Computed values

Task: estimate the HSE12s result for the (10-11) surface of Pt2NiSi4 (R-3m) (9.7 Å film).
Answer: density of states within about 0.2 eV of the Fermi level 0.317 states/eV per atom

Task: estimate the DFT-r2SCAN result for monoclinic Ni3La2Si2(100) surface (C2/m) (film thickness 9.5 Å).
Answer: density of states within about 0.2 eV of the Fermi level 0.661 states/eV per atom

Task: estimate the DFT-PBEsol result for orthorhombic ZnSc2N(110) surface (Cmcm) (film thickness 9.3 Å).
Answer: density of states within about 0.2 eV of the Fermi level 0.656 states/eV per atom

Q: What does DFT-HSE06 give for tetragonal NiCo2W (I4/mmm)?
A: The density of states within about 0.2 eV of the Fermi level is 0.525 states/eV per atom and the mean Fermi velocity is 4.591 10⁵ m/s.

Q: What does DFT-PBEsol give for tetragonal InAu5Y4(110) surface (P4/mmm) (film thickness 10.0 Å)?
A: The density of states within about 0.2 eV of the Fermi level is 0.716 states/eV per atom.

Q: What does DFT-r2SCAN give for a slab model of the (100) surface of PdRhAs (approximately 8 Å thick, indexed in the unit cell of the ordered structure)?
A: The density of states within about 0.2 eV of the Fermi level is 0.489 states/eV per atom.

Q: What does DFT-PBEsol give for cubic AlFeMnW(110) surface (F-43m) (film thickness 8.2 Å)?
A: The density of states within about 0.2 eV of the Fermi level is 0.842 states/eV per atom, the spin polarisation near the Fermi level is -28.91 % and the largest spin moment on one atom is 2.436 μB.

Q: What does DFT-HSE06 give for hexagonal InZr4SiC2 (P-6m2)?
A: The density of states within about 0.2 eV of the Fermi level is 0.302 states/eV per atom.

Q: What does DFT-HSE06 give for rhombohedral PdIr2Y4 (R-3m)?
A: The density of states within about 0.2 eV of the Fermi level is 0.414 states/eV per atom.

Task: estimate the HSE06+D3(BJ) result for a sheet of TaPdTe5 (Cmcm) (1 layer).
Answer: density of states within about 0.2 eV of the Fermi level 0.257 states/eV per atom

Task: estimate the BEEF-vdW result for the (001) surface of TaNb2Ge6 (C222) (6.7 Å film).
Answer: density of states within about 0.2 eV of the Fermi level 0.942 states/eV per atom

Q: What does DFT-PBEsol give for the (100) surface of FePd8 (I4/mmm) (8.2 Å film)?
A: The density of states within about 0.2 eV of the Fermi level is 1.236 states/eV per atom, the spin polarisation near the Fermi level is -30.07 % and the largest spin moment on one atom is 3.373 μB.

Task: estimate the DFT-r2SCAN result for tetragonal NbTaTi2N4(100) surface (I4/mmm) (film thickness 6.5 Å).
Answer: density of states within about 0.2 eV of the Fermi level 0.482 states/eV per atom

Task: estimate the MS0 result for a two-dimensional (2D) nanosheet of monoclinic Zr4Se3Te5 (Pm) (1-layer-thick film).
Answer: density of states within about 0.2 eV of the Fermi level 0.165 states/eV per atom

Task: estimate the DFT-HSE06 result for monoclinic Ga5CuPd6(001) surface (P2/m) (film thickness 12.3 Å).
Answer: density of states within about 0.2 eV of the Fermi level 0.346 states/eV per atom

Q: What does DFT-PBEsol give for a (0001) film of TiGe2 (about 11 Å thick, with Ta for the outermost Ti)?
A: The density of states within about 0.2 eV of the Fermi level is 0.753 states/eV per atom.

Task: estimate the SCAN+rVV10 result for 4H-Ag.
Answer: density of states within about 0.2 eV of the Fermi level 0.268 states/eV per atom and mean Fermi velocity 14.10 10⁵ m/s

Task: estimate the DFT (LDA) result for orthorhombic Mo3W2Ta3(010) surface (Immm) (film thickness 4.5 Å).
Answer: density of states within about 0.2 eV of the Fermi level 1.099 states/eV per atom

Task: estimate the WC result for hexagonal CuYP(11-20) surface (P-6m2) (film thickness 11.7 Å) (remark: doubtful).
Answer: density of states within about 0.2 eV of the Fermi level 0.617 states/eV per atom

Q: What does DFT-HSE06 give for Nb2Cu (P4/nmm)?
A: The density of states within about 0.2 eV of the Fermi level is 0.555 states/eV per atom.

Q: What does DFT-HSE06 give for tetragonal AgBa2O4(001) surface (I4/mmm) (film thickness 12.9 Å)?
A: The density of states within about 0.2 eV of the Fermi level is 0.067 states/eV per atom.

Q: What does MGGAC give for monoclinic Sn2Au3Ge2(001) surface (C2/m) (film thickness 12.5 Å)?
A: The density of states within about 0.2 eV of the Fermi level is 0.412 states/eV per atom.

Task: estimate the HSE12 result for the (001) surface of RhGa4 (P-421c) (9.7 Å film) (remark: doubtful).
Answer: density of states within about 0.2 eV of the Fermi level 0.171 states/eV per atom

Task: estimate the DFT-PBEsol result for cubic MnWTa2(110) surface (Fm-3m) (film thickness 6.6 Å).
Answer: density of states within about 0.2 eV of the Fermi level 1.076 states/eV per atom, spin polarisation near the Fermi level -2.09 % and largest spin moment on one atom 2.074 μB